First-principles data

NaO4I (C2/c, monoclinic) / r2SCAN / lattice constant a: 7.496 Å / lattice constant b: 11.76 Å / lattice constant c: 5.302 Å / density: 4.296 g/cm³ / mean distance to the nearest neighbour: 1.899 Å / β of the conventional cell: 135.0 ° [observed: NaO4I (tetragonal, I41/a): density 4174 kg/m³, or 4.174 g/cm³ (298 K)]